First-principles data

1. pair of neutral Br and La atoms in vacuum, for the lowest-energy unrestricted determinant found: scalar-relativistic CCSD(T) (remark: unlike r2SCAN's) net number of unpaired spins (2.4 Å apart) 0.00
2. pair of neutral Cu and W atoms in vacuum, for the lowest-energy unrestricted determinant found: scalar-relativistic r2SCAN net number of unpaired spins (0.8 Å apart) 3, net number of unpaired spins (0.9 Å apart) 3, net number of unpaired spins (1 Å apart) 3, net number of unpaired spins (1.1 Å apart) 5, net number of unpaired spins (1.2 Å apart) 5, net number of unpaired spins (1.3 Å apart) 5
3. pair of neutral Zn and Pd atoms in vacuum, for the lowest-energy unrestricted determinant found: scalar-relativistic r2SCAN net number of unpaired spins (0.8 Å apart) 0.00, net number of unpaired spins (0.9 Å apart) 0.00, net number of unpaired spins (1 Å apart) 0.00, net number of unpaired spins (1.1 Å apart) 0.00, net number of unpaired spins (1.2 Å apart) 0.00, net number of unpaired spins (1.3 Å apart) 0.00
4. an isolated pair of neutral He and Sn atoms, lowest electronic state found, spin-unrestricted: scalar-relativistic r2SCAN net number of unpaired spins (0.1 Å apart) 2, net number of unpaired spins (0.125 Å apart) 2, net number of unpaired spins (0.15 Å apart) 2, net number of unpaired spins (0.2 Å apart) 2, net number of unpaired spins (0.25 Å apart) 2, net number of unpaired spins (0.3 Å apart) 2
5. pair of neutral Cr and Te atoms in vacuum, for the lowest-energy unrestricted determinant found: scalar-relativistic CCSD(T) (remark: unlike r2SCAN's) net number of unpaired spins (1.5 Å apart) 4